When Bi(SeO3)Cl (space group P2_12_12_1) is calculated with the Bethe-Salpeter equation for an X-ray absorption spectrum (on r2SCAN's bands) (remark: at one of O's 3 sites), the σ_abs at the first O K-edge XAS peak (BSE) is 1.81 Mb.